Task: estimate the r²SCAN result for MoSrF6 [C2/m] (remark: doubtful: it relaxed to a cell whose proportions differ from the given one's by over 8%).
Answer: highest spin magnetic moment among all atomic sites 1.242 μ_B

Q: What does PBEsol give for M'-TaGdO4 (+3% shear strain between [010] and [100])?
A: The highest spin magnetic moment among all atomic sites is 6.870 μ_B, the energy relative to the unstrained structure is 2.495 meV/atom and the shear component of the stress tensor is 2.140 GPa.

Task: estimate the HSE06 result for VAgBaNaSe4 [I-4].
Answer: highest spin magnetic moment among all atomic sites 1.105 μ_B

Q: What does mTASK give for FeK2GeTe4 [I-42m] (+1% uniaxial strain along [001], other dimensions held) (remark: doubtful: the run may have ended in a false, metastable or unconverged electronic or spin state)?
A: The highest spin magnetic moment among all atomic sites is 3.687 μ_B.

Task: estimate the DD-r2SCANH result for MnK2Cl4Br2 [I4/mmm] (+2.4% biaxial strain in the (001) plane, other dimensions held).
Answer: highest spin magnetic moment among all atomic sites 3.558 μ_B

Task: estimate the PBEsol result for ULi3O4 [I4/mmm].
Answer: highest spin magnetic moment among all atomic sites 0.782 μ_B

Task: estimate the PBEsol+SOC result for SnMnSr2O6 [I4/m].
Answer: highest spin magnetic moment among all atomic sites 2.673 μ_B and magnitude of the largest atomic orbital magnetic moment 0.029 μ_B

Q: What does LDA give for MoCl3 [R-3c]?
A: The highest spin magnetic moment among all atomic sites is 1.581 μ_B.

Q: What does LDA give for MnSbO2I [P21/m] (on the lattice of CdSbO2I)?
A: The highest spin magnetic moment among all atomic sites is 4.790 μ_B.

Task: estimate the HSE06 result for Ni2GeO4 [Fd-3m].
Answer: highest spin magnetic moment among all atomic sites 1.740 μ_B
In the lab, it shows an ordered moment of 2.2 μB (cubic, for Ni, 4.2 K).

Task: estimate the HSE06 result for Cu2SnSiO6 [Pmm2] (remark: not the ground state).
Answer: highest spin magnetic moment among all atomic sites 0.773 μ_B

Task: estimate the rVV10 result for AuO2F6 [P-1] (at 4 GPa).
Answer: highest spin magnetic moment among all atomic sites 0.317 μ_B